Computed values

DFT-r2SCAN gives Ni2Ga2Ge (P-3m1) a net magnetic moment of 0.00 μB per atom.